Within ωB97M-V//ωB97X-D3(BJ), gaseous ZrCl(NMe2) (name: chloro(dimethylamido)zirconium) (remark: a ground state's spin is unsure) is found to have a cation energy change on optimisation from the neutral molecule's geometry of -0.22 eV and an anion energy change on optimisation from the neutral molecule's geometry of -0.08 eV.

Within ωB97M-V//ωB97X-D3(BJ), gaseous BMeI (name: iodo(methyl)boron) is found to have a cation energy change on optimisation from the neutral molecule's geometry of -1.23 eV and an anion energy change on optimisation from the neutral molecule's geometry of -0.62 eV.

gaseous WOCl4(OH2) (name: aquatetrachlorooxotungsten) was studied in ωB97M-V//ωB97X-D3(BJ), where its cation energy change on optimisation from the neutral molecule's geometry equals -0.96 eV and its anion energy change on optimisation from the neutral molecule's geometry equals -0.33 eV.

Within ωB97M-V//ωB97X-D3(BJ), gaseous FeBr2(CO) (name: dibromo(carbonyl)iron) is found to have a cation energy change on optimisation from the neutral molecule's geometry of -0.24 eV and an anion energy change on optimisation from the neutral molecule's geometry of -0.62 eV.

Within ωB97M-V//ωB97X-D3(BJ), gaseous IrH2Cl (name: chlorodihydridoiridium) is found to have a cation energy change on optimisation from the neutral molecule's geometry of -0.24 eV and an anion energy change on optimisation from the neutral molecule's geometry of -1.02 eV.

gaseous BCl3(thf) (name: trichloro(tetrahydrofuran)boron) was studied in ωB97M-V//ωB97X-D3(BJ), where its cation energy change on optimisation from the neutral molecule's geometry equals -0.57 eV.

gaseous ZrH(NHMe)3 (name: hydridotris(methylamido)zirconium) was studied in ωB97M-V//ωB97X-D3(BJ), where its cation energy change on optimisation from the neutral molecule's geometry equals -0.86 eV.

gaseous GaMe(OH2) (name: aqua(methyl)gallium) was studied in ωB97M-V//ωB97X-D3(BJ), where its cation energy change on optimisation from the neutral molecule's geometry equals -0.37 eV.

gaseous BMe(OEt) (name: ethoxo(methyl)boron) was studied in ωB97M-V//ωB97X-D3(BJ), where its cation energy change on optimisation from the neutral molecule's geometry equals -1.74 eV.

gaseous Ru(EtCp)Me (name: (ethylcyclopentadienyl)(methyl)ruthenium) was studied in ωB97M-V//ωB97X-D3(BJ), where its cation energy change on optimisation from the neutral molecule's geometry equals -0.34 eV.

Within ωB97M-V//ωB97X-D3(BJ), gaseous FeI2(CO)3 (name: tricarbonyldiiodoiron) (remark: a ground state's spin is unsure; spin-contaminated; lacks the spin-orbit correction) is found to have an energy of the optimised, rearranged cation relative to the vertically ionised molecule of 0.03 eV.

Within ωB97M-V//ωB97X-D3(BJ), gaseous MoCl(PMe3)2 (name: chlorobis(trimethylphosphine)molybdenum) is found to have a cation energy change on optimisation from the neutral molecule's geometry of -0.41 eV and an anion energy change on optimisation from the neutral molecule's geometry of -0.24 eV.

Within ωB97M-V//ωB97X-D3(BJ), gaseous V(CF3)Cl3 (name: trichloro(trifluoromethyl)vanadium) is found to have a cation energy change on optimisation from the neutral molecule's geometry of -0.34 eV and an anion energy change on optimisation from the neutral molecule's geometry of -0.56 eV.

gaseous SeH(SMe) (name: hydrido(methanethiolato)selenium) was studied in ωB97M-V//ωB97X-D3(BJ), where its cation energy change on optimisation from the neutral molecule's geometry equals -0.85 eV.

Within ωB97M-V//ωB97X-D3(BJ), gaseous TaCl(OH) (name: chloro(hydroxo)tantalum) (remark: a ground state's spin is unsure) is found to have a cation energy change on optimisation from the neutral molecule's geometry of -0.41 eV and an anion energy change on optimisation from the neutral molecule's geometry of -0.01 eV.

Within ωB97M-V//ωB97X-D3(BJ), gaseous TiF2 (name: titanium difluoride) is found to have a cation energy change on optimisation from the neutral molecule's geometry of -0.23 eV and an anion energy change on optimisation from the neutral molecule's geometry of -0.07 eV.

Within ωB97M-V//ωB97X-D3(BJ), gaseous Pt(O2CH)2 (name: bis(formato)platinum) is found to have a cation energy change on optimisation from the neutral molecule's geometry of -0.19 eV and an energy of the rearranged anion minimum relative to the vertically formed anion of -1.39 eV.

Within ωB97M-V//ωB97X-D3(BJ), gaseous LaH(NHMe)2 (name: hydridobis(methylamido)lanthanum) is found to have an energy of the optimised, rearranged cation relative to the vertically ionised molecule of -2.31 eV and an anion energy change on optimisation from the neutral molecule's geometry of -0.10 eV.

Within ωB97M-V//ωB97X-D3(BJ), gaseous SnCl2(thf) (name: dichloro(tetrahydrofuran)tin) is found to have a cation energy change on optimisation from the neutral molecule's geometry of -0.55 eV.

Within ωB97M-V//ωB97X-D3(BJ), gaseous AlCpCl (name: chloro(cyclopentadienyl)aluminium) is found to have a cation energy change on optimisation from the neutral molecule's geometry of -1.28 eV and an energy of the rearranged anion minimum relative to the vertically formed anion of -0.94 eV.

gaseous WO2H2 (name: dihydridodioxotungsten) was studied in ωB97M-V//ωB97X-D3(BJ), where its cation energy change on optimisation from the neutral molecule's geometry equals -0.15 eV and its anion energy change on optimisation from the neutral molecule's geometry equals -0.37 eV.

gaseous Hf(tBu)(OMe)3 (name: (tert-butyl)trimethoxohafnium) was studied in ωB97M-V//ωB97X-D3(BJ), where its cation energy change on optimisation from the neutral molecule's geometry equals -0.82 eV.

gaseous Mn2(CO)10 (name: dimanganese decacarbonyl) was studied in ωB97M-V//ωB97X-D3(BJ), where its energy of the optimised, rearranged cation relative to the vertically ionised molecule equals -0.41 eV and its anion energy change on optimisation from the neutral molecule's geometry equals -0.83 eV.

gaseous SbBr (name: antimony monobromide) was studied in ωB97M-V//ωB97X-D3(BJ), where its cation energy change on optimisation from the neutral molecule's geometry equals -0.08 eV and its anion energy change on optimisation from the neutral molecule's geometry equals -0.12 eV.